First-principles data

compound, case, method, remark, result
rutile TiO2 with 1 Al for Ti and 1 interstitial H in 8 formula units, "lowest arrangement found, (110) film at +2% biaxial strain, space group P1, the ideal rutile cell's axes a ≤ b, single domain at 0 K and fixed strain", r2SCAN+rVV10 with PBEsol's Born charges and ε∞, "this method missed its lab check; the cell is polar, so this may be a frozen ferroelectric's response; undoped rutile TiO2 comes out much too soft", "through-thickness large-signal dielectric constant κ for a ±1 MV/cm field swing 91.3; out-of-plane induced polarization at 1 MV/cm (stiffer sense) 7.66 μC/cm²; stored energy density U (E = 1 MV/cm, out of plane, stiffer polarity) 3.54 J/cm³"
rutile TiO2 with 2 Pb for Ti and 2 O vacancies in 8 formula units, "lowest arrangement found, stress-free, space group Cm, the ideal rutile cell's axes a ≤ b, single domain at 0 K and fixed strain", DFT (PBEsol), "the same calculation in r2SCAN+rVV10 missed its lab check; the rutile cell is probably only metastable; the rutile cell is partly reconstructed; the cell is polar, so this may be a frozen ferroelectric's response; undoped rutile TiO2 comes out much too soft", "ε_r along b between E = −1 and +1 MV/cm 64.0; electric-field-induced polarisation at 1 MV/cm along the stiffer of +b and −b 5.50 μC/cm²; b-axis energy storage density (ESD) at 1 MV/cm in the stiffer sense 2.73 J/cm³; P(1 MV/cm) − P(0) along the softer sense of b 5.66 μC/cm²; energy storage density at 1 MV/cm along b, in the softer direction 2.86 J/cm³"
TiO2 anatase, "(001) film, -1% epitaxial strain, I41/amd phase, ideal anatase axes, a ≤ b, monodomain, at constant strain and T = 0 K", DFT-LDA, the same calculation in r2SCAN+rVV10 missed its lab check, through-thickness large-signal dielectric constant κ for a ±1 MV/cm field swing 27.4; P_ind normal to the film (E = 1 MV/cm) 2.34 μC/cm²; volumetric energy storage density (ESD) at 1 MV/cm applied across the film thickness 1.17 J/cm³
CaO (rock salt), "stress-free, space group Fm-3m, pseudocubic axes a ≤ b ≤ c, single domain at 0 K and fixed strain", r2SCAN+rVV10 with PBEsol's Born charges and ε∞, not checked against measurements, "ε_r along c between E = −1 and +1 MV/cm 14.2; induced polarization ΔP_c (E ∥ c, 1 MV/cm) 1.17 μC/cm²; c-axis energy storage density (ESD) at 1 MV/cm 0.59 J/cm³"
rutile TiO2/SiO2 (110) superlattice, "1 and 1 cation planes in turn, stress-free, space group Pmm2, the ideal rutile cell's axes a ≤ b, single domain at 0 K and fixed strain", DFT (PBEsol), "the same calculation in r2SCAN+rVV10 missed its lab check; the cell is polar, so this may be a frozen ferroelectric's response; undoped rutile TiO2 comes out much too soft", mean out-of-plane relative permittivity over a field sweep of ±1 MV cm⁻¹ 26.2; out-of-plane polarisation induced by a field of 1 MV/cm 2.23 μC/cm²; energy storage density at 1 MV/cm perpendicular to the layers 1.12 J/cm³
perovskite SrHfO3 with 1 Ga for Hf and 1 Ta for Hf in 8 formula units, "lowest arrangement found, stress-free, space group P-1, pseudocubic axes a ≤ b ≤ c, single domain at 0 K and fixed strain", r2SCAN+rVV10 with PBEsol's Born charges and ε∞, not checked against measurements, "ε_r along c between E = −1 and +1 MV/cm 32.5; induced polarization ΔP_c (E ∥ c, 1 MV/cm) 2.79 μC/cm²; c-axis energy storage density (ESD) at 1 MV/cm 1.39 J/cm³"
indium-doped TiO2 anatase with interstitial lithium (2 In in place of Ti and 2 Li_int in 8 formula units), "most stable ordering identified (P1), optimized at zero stress, undistorted anatase axes labeled so that a ≤ b, single-domain state at 0 K and fixed strain", DFT-LDA, the same calculation in r2SCAN+rVV10 missed its lab check, a-axis relative permittivity between −1 and +1 MV/cm 34.4; polarization change ΔP along a under 1 MV/cm applied in the dielectrically stiffer sense 2.95 μC/cm²; stored energy density at 1 MV/cm along a (stiffer field polarity) 1.46 J/cm³; electric-field-induced polarisation at 1 MV/cm along the softer of the ±a directions 2.97 μC/cm²; energy storage density (ESD) at 1 MV/cm in the softer of the ±a directions 1.47 J/cm³
rutile TiO2 with 1 Y for Ti and 1 F for O in 8 formula units, "lowest arrangement found, stress-free, space group Cm, the ideal rutile cell's axes a ≤ b, single domain at 0 K and fixed strain", DFT (PBEsol), the same calculation in r2SCAN+rVV10 missed its lab check; undoped rutile TiO2 comes out much too soft, "ε_r along c between E = −1 and +1 MV/cm 60.9; induced polarization at 1 MV/cm in the stiffer direction along the c axis 5.29 μC/cm²; stored energy density at 1 MV/cm along c (stiffer field polarity) 2.63 J/cm³; induced polarization P_ind at E = 1 MV/cm (along c, softer polarity) 5.32 μC/cm²; c-axis energy storage density (ESD) at 1 MV/cm for the softer polarity 2.64 J/cm³"
perovskite modification of CaTiO3, "(001) film at +2% biaxial strain, space group Pmn21, pseudocubic axes a ≤ b, single domain at 0 K and fixed strain", DFT (PBEsol), "the same calculation in r2SCAN+rVV10 missed its lab check; the cell is polar, so this may be a frozen ferroelectric's response; r2SCAN+rVV10 overestimates undoped CaTiO3's permittivity", through-thickness large-signal dielectric constant κ for a ±1 MV/cm field swing 79.5; P_ind normal to the film (E = 1 MV/cm) 6.95 μC/cm²; volumetric energy storage density (ESD) at 1 MV/cm applied across the film thickness 3.38 J/cm³
Sc-doped anatase TiO2 (3 Sc substituting for Ti and 1 interstitial Sc per 16 formula units), "most stable ordering identified (P1), optimized at zero stress, undistorted anatase axes labeled so that a ≤ b, single-domain state at 0 K and fixed strain", DFT-LDA, "the same calculation in r2SCAN+rVV10 missed its lab check; the cell is polar, so this may be a frozen ferroelectric's response", a-axis relative permittivity between −1 and +1 MV/cm 71.7; polarization change ΔP along a under 1 MV/cm applied in the dielectrically stiffer sense 5.95 μC/cm²; stored energy density at 1 MV/cm along a (stiffer field polarity) 2.65 J/cm³; electric-field-induced polarisation at 1 MV/cm along the softer of the ±a directions 6.56 μC/cm²; energy storage density (ESD) at 1 MV/cm in the softer of the ±a directions 2.75 J/cm³
anatase TiO2 co-doped with 1 Sc and 1 V on Ti sites per 8 formula units, "space group P-42m, lowest-energy configuration sampled, fully relaxed at zero pressure, a ≤ b in the parent anatase frame, single domain, strain held fixed, 0 K", DFT-LDA, the same calculation in r2SCAN+rVV10 missed its lab check, ε_r along b between E = −1 and +1 MV/cm 50.7; b-axis polarisation at 1 MV/cm relative to zero field 4.40 μC/cm²; volumetric capacitive energy density at 1 MV cm⁻¹ along b 2.19 J/cm³
Lu-doped rutile TiO2 with 2 Lu replacing Ti and 1 O vacancy per 8 formula units, "most stable arrangement identified, unstressed, Imm2 (No. 44), ideal rutile frame with a ≤ b, mechanically clamped monodomain at 0 K", DFT-LDA, the same calculation in r2SCAN+rVV10 missed its lab check; undoped rutile TiO2 comes out much too soft, "ε_r along c between E = −1 and +1 MV/cm 36.1; induced polarization ΔP_c (E ∥ c, 1 MV/cm) 3.11 μC/cm²; c-axis energy storage density (ESD) at 1 MV/cm 1.55 J/cm³"
Ruddlesden-Popper Sr2TiO4 with 4 Ca for Sr in 4 formula units, "lowest arrangement found, stress-free, space group P-421m, the ideal Ruddlesden-Popper cell's axes a ≤ b, single domain at 0 K and fixed strain", DFT (PBEsol), the same calculation in r2SCAN+rVV10 missed its lab check, ε_r along b between E = −1 and +1 MV/cm 73.3; b-axis polarisation at 1 MV/cm relative to zero field 6.40 μC/cm²; volumetric capacitive energy density at 1 MV cm⁻¹ along b 3.11 J/cm³
rutile TiO2/SnO2 (001) superlattice, "1 and 1 cation planes in turn, stress-free, space group Cmm2, the ideal rutile cell's axes a ≤ b, single domain at 0 K and fixed strain", DFT-LDA, "the same calculation in r2SCAN+rVV10 missed its lab check; seems to include a switch that may be irreversible; the cell is polar, so this may be a frozen ferroelectric's response; undoped rutile TiO2 comes out much too soft", "mean out-of-plane relative permittivity over a field sweep of ±1 MV cm⁻¹ 251; polarization induced by 1 MV/cm (normal to the layers, in the stiffer sense) 5.46 μC/cm²; energy density stored at 1 MV/cm (normal to the layers, in the stiffer sense) 2.47 J/cm³; polarization induced by 1 MV/cm (normal to the layers, in the softer sense) 38.77 μC/cm²; energy density stored at 1 MV/cm (normal to the layers, in the softer sense) 2.54 J/cm³"
perovskite SrTiO3 with 4 La for Sr and 4 Ga for Ti in 8 formula units, "one quasi-random cell, stress-free, space group P1, pseudocubic axes a ≤ b ≤ c, single domain at 0 K and fixed strain", DFT-LDA, "the same calculation in r2SCAN+rVV10 missed its lab check; the cell is polar, so this may be a frozen ferroelectric's response; omits the quantum motion that keeps real SrTiO3 non-polar", a-axis relative permittivity between −1 and +1 MV/cm 51.5; polarization change ΔP along a under 1 MV/cm applied in the dielectrically stiffer sense 4.43 μC/cm²; stored energy density at 1 MV/cm along a (stiffer field polarity) 2.18 J/cm³; electric-field-induced polarisation at 1 MV/cm along the softer of the ±a directions 4.51 μC/cm²; energy storage density (ESD) at 1 MV/cm in the softer of the ±a directions 2.23 J/cm³
anatase TiO2 with 1 Ca for Ti and 2 F for O in 8 formula units, "lowest arrangement found, stress-free, space group P-42m, the ideal anatase cell's axes a ≤ b, single domain at 0 K and fixed strain", DFT (PBEsol), the same calculation in r2SCAN+rVV10 missed its lab check, ε_r along b between E = −1 and +1 MV/cm 46.4; b-axis polarisation at 1 MV/cm relative to zero field 4.02 μC/cm²; volumetric capacitive energy density at 1 MV cm⁻¹ along b 2.01 J/cm³
perovskite SrTiO3 with 3 Sr replaced by Ba in a supercell of 4 formula units, "lowest arrangement found, (001) film at +2% biaxial strain, space group Pmm2, pseudocubic axes a ≤ b, single domain at 0 K and fixed strain", DFT-LDA, "the same calculation in r2SCAN+rVV10 missed its lab check; for one orientation of the dopants; the cell is polar, so this may be a frozen ferroelectric's response; omits the quantum motion that keeps real SrTiO3 non-polar", through-thickness large-signal dielectric constant κ for a ±1 MV/cm field swing 90.9; P_ind normal to the film (E = 1 MV/cm) 7.96 μC/cm²; volumetric energy storage density (ESD) at 1 MV/cm applied across the film thickness 3.78 J/cm³
perovskite-type SrTiO3 co-doped on the Ti sublattice with 1 Zn and 2 Nb per 8 formula units, "lowest-energy configuration found, zero stress, space group P1, pseudocubic axes a ≤ b ≤ c, single-domain response at 0 K and constant strain", r2SCAN+rVV10 with PBEsol's Born charges and ε∞, "this method missed its lab check; functionals give different space groups; seems to include a switch that may be irreversible; the cell is polar, so this may be a frozen ferroelectric's response; omits the quantum motion that keeps real SrTiO3 non-polar", "ε_r along b between E = −1 and +1 MV/cm 182; electric-field-induced polarisation at 1 MV/cm along the stiffer of +b and −b 11.86 μC/cm²; b-axis energy storage density (ESD) at 1 MV/cm in the stiffer sense 4.26 J/cm³; P(1 MV/cm) − P(0) along the softer sense of b 20.26 μC/cm²; energy storage density at 1 MV/cm along b, in the softer direction 4.10 J/cm³"
anatase TiO2 co-doped with 1 Zn and 2 Ta on Ti sites per 8 formula units, "lowest-energy configuration found, relaxed at zero stress, space group Cm, ideal anatase axes a ≤ b, single domain, clamped, 0 K", DFT (PBEsol), "the same calculation in r2SCAN+rVV10 missed its lab check; the cell is polar, so this may be a frozen ferroelectric's response", a-axis relative permittivity between −1 and +1 MV/cm 73.7; dielectric polarisation induced along a by a 1 MV cm⁻¹ field 6.44 μC/cm²; a-axis stored energy density U at 1 MV/cm 2.79 J/cm³
rutile TiO2 supercell (8 formula units) with 1 Zr substituting for Ti, "(110) film clamped to the lattice of RuO2, space group P1, the ideal rutile cell's axes a ≤ b, single domain at 0 K and fixed strain", r2SCAN+rVV10 with PBEsol's Born charges and ε∞, "this method missed its lab check; functionals give different space groups; for one orientation of the dopants; seems to include a switch that may be irreversible; the cell is polar, so this may be a frozen ferroelectric's response; undoped rutile TiO2 comes out much too soft", "through-thickness large-signal dielectric constant κ for a ±1 MV/cm field swing 345; out-of-plane induced polarization at 1 MV/cm (stiffer sense) 29.05 μC/cm²; stored energy density U (E = 1 MV/cm, out of plane, stiffer polarity) 12.45 J/cm³"
superlattice of alternating (110) layers of rock-salt MgO and BeO, "2 and 1 cation planes in turn, stress-free, space group P21/m, pseudocubic axes a ≤ b, single domain at 0 K and fixed strain", DFT (PBEsol), "not checked against measurements; r2SCAN+rVV10 misses the rise in permittivity seen in real (Be,Mg)O films", mean out-of-plane relative permittivity over a field sweep of ±1 MV cm⁻¹ 7.84; out-of-plane polarisation induced by a field of 1 MV/cm 0.61 μC/cm²; energy storage density at 1 MV/cm perpendicular to the layers 0.30 J/cm³
perovskite SrTiO3 with 1 Ce for Ti in 8 formula units, "stress-free, space group R3, pseudocubic axes a ≤ b ≤ c, single domain at 0 K and fixed strain", DFT (PBEsol), "the same calculation in r2SCAN+rVV10 missed its lab check; the cell is polar, so this may be a frozen ferroelectric's response; omits the quantum motion that keeps real SrTiO3 non-polar", "ε_r along c between E = −1 and +1 MV/cm 52.5; induced polarization at 1 MV/cm in the stiffer direction along the c axis 3.76 μC/cm²; stored energy density at 1 MV/cm along c (stiffer field polarity) 1.81 J/cm³; induced polarization P_ind at E = 1 MV/cm (along c, softer polarity) 5.37 μC/cm²; c-axis energy storage density (ESD) at 1 MV/cm for the softer polarity 2.91 J/cm³"
"Lu-doped, O-deficient anatase TiO2 (2 Lu_Ti + 1 V_O in 12 f.u.)", "most stable ordering identified (P1), optimized at zero stress, undistorted anatase axes labeled so that a ≤ b, single-domain state at 0 K and fixed strain", DFT (PBEsol), the same calculation in r2SCAN+rVV10 missed its lab check, a-axis relative permittivity between −1 and +1 MV/cm 52.4; polarization change ΔP along a under 1 MV/cm applied in the dielectrically stiffer sense 4.01 μC/cm²; stored energy density at 1 MV/cm along a (stiffer field polarity) 1.91 J/cm³; electric-field-induced polarisation at 1 MV/cm along the softer of the ±a directions 5.09 μC/cm²; energy storage density (ESD) at 1 MV/cm in the softer of the ±a directions 2.54 J/cm³
TiO2 in the rutile structure, "(001) film clamped to the lattice of MoO2, space group I-4, the ideal rutile cell's axes a ≤ b, single domain at 0 K and fixed strain", DFT (PBEsol), the same calculation in r2SCAN+rVV10 missed its lab check; undoped rutile TiO2 comes out much too soft, through-thickness large-signal dielectric constant κ for a ±1 MV/cm field swing 92.0; P_ind normal to the film (E = 1 MV/cm) 8.06 μC/cm²; volumetric energy storage density (ESD) at 1 MV/cm applied across the film thickness 4.00 J/cm³
anatase TiO2 co-doped with 2 La and 1 Mo on Ti sites per 8 formula units, "most stable ordering identified (P1), optimized at zero stress, undistorted anatase axes labeled so that a ≤ b, single-domain state at 0 K and fixed strain", DFT (PBEsol), "the same calculation in r2SCAN+rVV10 missed its lab check; the anatase cell is probably only metastable; the anatase cell is partly reconstructed; the cell is polar, so this may be a frozen ferroelectric's response", a-axis relative permittivity between −1 and +1 MV/cm 46.1; polarization change ΔP along a under 1 MV/cm applied in the dielectrically stiffer sense 3.22 μC/cm²; stored energy density at 1 MV/cm along a (stiffer field polarity) 1.51 J/cm³; electric-field-induced polarisation at 1 MV/cm along the softer of the ±a directions 4.76 μC/cm²; energy storage density (ESD) at 1 MV/cm in the softer of the ±a directions 2.44 J/cm³
rutile TiO2 with 4 interstitial H and 1 Ti vacancy in 16 formula units, "lowest arrangement found, stress-free, space group C2/m, the ideal rutile cell's axes a ≤ b, single domain at 0 K and fixed strain", r2SCAN+rVV10 with PBEsol's Born charges and ε∞, this method missed its lab check; functionals disagree on whether it's polar; undoped rutile TiO2 comes out much too soft, "ε_r along c between E = −1 and +1 MV/cm 216; induced polarization ΔP_c (E ∥ c, 1 MV/cm) 19.02 μC/cm²; c-axis energy storage density (ESD) at 1 MV/cm 7.88 J/cm³"
Ruddlesden-Popper phase Sr2TiO4 with 1 Hf substituted for Ti in a cell of 4 formula units, "stress-free, space group P4/m, the ideal Ruddlesden-Popper cell's axes a ≤ b, single domain at 0 K and fixed strain", r2SCAN+rVV10 with PBEsol's Born charges and ε∞, this method missed its lab check, ε_r along b between E = −1 and +1 MV/cm 70.3; b-axis polarisation at 1 MV/cm relative to zero field 6.14 μC/cm²; volumetric capacitive energy density at 1 MV cm⁻¹ along b 2.84 J/cm³
Ca-doped rutile TiO2 with 1 Ca replacing Ti and 1 O vacancy per 16 formula units, "lowest arrangement found, stress-free, space group Fmm2, the ideal rutile cell's axes a ≤ b, single domain at 0 K and fixed strain", r2SCAN+rVV10 with PBEsol's Born charges and ε∞, this method missed its lab check; the rutile cell can't hold a distortion that may lower it; undoped rutile TiO2 comes out much too soft, "ε_r along c between E = −1 and +1 MV/cm 162; induced polarization ΔP_c (E ∥ c, 1 MV/cm) 14.24 μC/cm²; c-axis energy storage density (ESD) at 1 MV/cm 6.67 J/cm³"
a (001) superlattice of rutile TiO2 and HfO2, "2 and 1 cation planes in turn, stress-free, space group P21/c, the ideal rutile cell's axes a ≤ b, single domain at 0 K and fixed strain", r2SCAN+rVV10 with PBEsol's Born charges and ε∞, this method missed its lab check; the rutile cell can't hold a distortion that may lower it; functionals give different space groups; undoped rutile TiO2 comes out much too soft, mean out-of-plane relative permittivity over a field sweep of ±1 MV cm⁻¹ 90.1; out-of-plane polarisation induced by a field of 1 MV/cm 7.89 μC/cm²; energy storage density at 1 MV/cm perpendicular to the layers 3.94 J/cm³
perovskite SrTiO3 with 1 Ti replaced by Nb and 1 O by N in a supercell of 8 formula units, "lowest-energy configuration found, zero stress, space group P1, pseudocubic axes a ≤ b ≤ c, single-domain response at 0 K and constant strain", DFT (PBEsol), "the same calculation in r2SCAN+rVV10 missed its lab check; seems to include a switch that may be irreversible; the cell is polar, so this may be a frozen ferroelectric's response; omits the quantum motion that keeps real SrTiO3 non-polar", a-axis relative permittivity between −1 and +1 MV/cm 230; polarization change ΔP along a under 1 MV/cm applied in the dielectrically stiffer sense 11.33 μC/cm²; stored energy density at 1 MV/cm along a (stiffer field polarity) 4.80 J/cm³; electric-field-induced polarisation at 1 MV/cm along the softer of the ±a directions 29.23 μC/cm²; energy storage density (ESD) at 1 MV/cm in the softer of the ±a directions 3.20 J/cm³
perovskite CaTiO3 with 1 La for Ca and 1 N for O in 8 formula units, "lowest arrangement found, stress-free, space group P1, pseudocubic axes a ≤ b ≤ c, single domain at 0 K and fixed strain", DFT (PBEsol), "the same calculation in r2SCAN+rVV10 missed its lab check; functionals disagree on how polar it is; seems to include a switch that may be irreversible; the cell is polar, so this may be a frozen ferroelectric's response; r2SCAN+rVV10 overestimates undoped CaTiO3's permittivity", "ε_r along c between E = −1 and +1 MV/cm 175; induced polarization at 1 MV/cm in the stiffer direction along the c axis 10.89 μC/cm²; stored energy density at 1 MV/cm along c (stiffer field polarity) 4.63 J/cm³; induced polarization P_ind at E = 1 MV/cm (along c, softer polarity) 19.90 μC/cm²; c-axis energy storage density (ESD) at 1 MV/cm for the softer polarity 5.18 J/cm³"
Al-doped rutile TiO2 with 2 Al replacing Ti and 1 O vacancy per 16 formula units, "SnO2-clamped (101) epitaxial film, most stable arrangement identified, space group P1, ideal rutile axis convention, fixed-strain monodomain values at 0 K", r2SCAN+rVV10 with PBEsol's Born charges and ε∞, this method missed its lab check; the rutile cell can't hold a distortion that may lower it; for one orientation of the dopants; undoped rutile TiO2 comes out much too soft, "through-thickness large-signal dielectric constant κ for a ±1 MV/cm field swing 83.9; out-of-plane induced polarization at 1 MV/cm (stiffer sense) 6.96 μC/cm²; stored energy density U (E = 1 MV/cm, out of plane, stiffer polarity) 3.44 J/cm³"